DFT results

formula	space group	system	method	remark	result
Mo(110) (clean)	-	band of the C-H stretch of CH bonded to two C and two Mo (the higher in wavenumber of 2 such; one mode per cell) at the reacting site after the step aniline → NHPh* + H* (aniline dissociates at a bond to H), 1.1 nm² per periodic cell	r2SCAN+rVV10	such values missed their lab check in r2SCAN+rVV10; the product may have lower forms	harmonic wavenumber 3127 cm-1; anharmonic wavenumber (Morse estimate) 2996 cm-1; harmonic wavenumber with D in place of H 2305 cm-1
alpha-cristobalite SiO$_2$ (101) surface carrying 4.9 × 10¹⁴ single silanols/cm²	-	band of the symmetric C-H stretch of CH3 bonded to Si (3 modes per cell) at the reacting site before the step O-SiMe3* + MgCp2 → O-Mg(C5H5)* + Si(C5H5)Me3 (earlier: SiMe3(NMe2) binds at O-H and loses NMe2 as HNMe2), 1.6 nm² per periodic cell	DFT-PBEsol	such values missed their lab check in r2SCAN+rVV10	harmonic wavenumber (intensity-weighted mean) 2945 cm-1
OH-covered monoclinic HfO$_2$($\bar{1}$11) (2.3 terminal OH nm⁻², 2.3 bridging OH nm⁻²)	-	band of the C-C stretch of CH3 bonded to C (mixed with the C-C stretch of CH2 bonded to C and Si; one mode per cell) at the reacting site after the step O-H* + Si(nPr)Cl3 → O-Si(nPr)Cl2* + HCl, 1.3 nm² per periodic cell	r2SCAN+rVV10	such values missed their lab check in r2SCAN+rVV10; the product may have lower forms	harmonic wavenumber 1047 cm-1; harmonic wavenumber with D in place of H 861 cm-1
Ir(111) (clean)	-	band of the antisymmetric deformation of CH3 bonded to C (4 modes per cell) at the reacting site before the step ZnEt* → Zn* + Et* (earlier: ZnEt2 dissociates at its bond to Et), 1.0 nm² per periodic cell	DFT-PBEsol	such values missed their lab check in r2SCAN+rVV10	harmonic wavenumber (intensity-weighted mean) 1392 cm-1
Ru(0001) (clean)	-	gain peak (mostly the symmetric C-H stretch of CH3 bonded to In) in the infrared difference spectrum (after less before, reacting groups only, field normal to the surface, 20 cm-1 line width) of the step InMe3 → InMe2* + Me*, 1.0 nm² per periodic cell	r2SCAN+rVV10	such values missed their lab check in r2SCAN+rVV10; the product may have lower forms	harmonic wavenumber 3014 cm-1
OH-terminated α-Al$_2$O$_3$(0001) with 15.3 bridging OH nm⁻²	-	band of the bend of OH bonded to two Al and Hf (the higher in wavenumber of 2 such; 2 modes per cell) at the reacting site before the step O-H* + O-Hf(OH)3* → (O)2Hf(OH)2* + H2O (earlier: HfCl4 binds at O-H and loses Cl as HCl, then H2O replaces the grafted group's Cl with OH, releasing HCl (three times)), 1.4 nm² per periodic cell	r2SCAN+rVV10	such values missed their lab check in r2SCAN+rVV10	harmonic wavenumber (intensity-weighted mean) 1081 cm-1; harmonic wavenumber with D in place of H 810 cm-1
bare Si(001)-2×1	-	band of the antisymmetric Si-H stretch of SiH2 bonded to Cl and Ge (one mode per cell) at the reacting site after the step SiH3Cl(g) → SiH2Cl* + H* (at neighbouring atoms of two dimers in one row (bare Si and bare Ge)), 2.4 nm² per periodic cell	rev-vdW-DF2	the product may have lower forms	harmonic wavenumber 2154 cm-1
molybdenite (molybdenum disulfide)	P6$_3$/mmc	complex of H at an interstitial site and a missing S atom ($\mathrm{H_{i}}$–$\mathrm{v_{S}}$), 2H polytype, at the measured lattice, charge +1, C3v symmetry, local vibrational mode: the 2nd highest of 2, 2-fold degenerate	DFT-HSE06	-	harmonic wavenumber 794 cm-1
β-Si3N4(0001) with 6.0 NH2 and 6.0 NH per nm²	-	band of the scissor of NH2 bonded to Si (3 modes per cell) at the reacting site before the step N-H* + Si(nPr)(OMe)3 → N-Si(nPr)(OMe)2* + MeOH, 1.5 nm² cell	r2SCAN+rVV10	such values missed their lab check in r2SCAN+rVV10	harmonic wavenumber (intensity-weighted mean) 1530 cm-1; harmonic wavenumber with D in place of H 1147 cm-1
gallium phosphide	-	complex of H at an interstitial site and a missing Ga atom ($\mathrm{H_{i}}$–$\mathrm{v_{Ga}}$), charge -2, C3v symmetry, local vibrational mode: the highest of 3, mainly a stretch of P-H	HSE06 at r2SCAN's lattice	-	harmonic wavenumber (64-site cell, one k-point) 2351 cm-1
bixbyite In2O3	Ia-3	Si on In's site next to Zn on In's site, charge 0, C1 symmetry, local vibrational mode: the 2nd highest of 4 found about its light atoms, mainly a stretch of O-Si	DFT-r2SCAN	its lab check passed, but had no case like this; the structure may be metastable in r2SCAN	harmonic wavenumber 770 cm-1; harmonic wavenumber (³⁰Si in place of ²⁸Si at the defect's Si) 765 cm-1; harmonic wavenumber (¹⁸O in place of ¹⁶O at an O 1.69 Å from the defect's Si) 756 cm-1
Cu(100) (clean)	-	band of the rock of CH3 bonded to Si (the higher in wavenumber of 2 such; 3 modes per cell) at the reacting site after the step SiMe3(NMe2) → SiMe3* + NMe2*, 1.0 nm² per periodic cell	DFT-PBEsol	such values missed their lab check in r2SCAN+rVV10; the product may have lower forms	harmonic wavenumber (intensity-weighted mean) 788 cm-1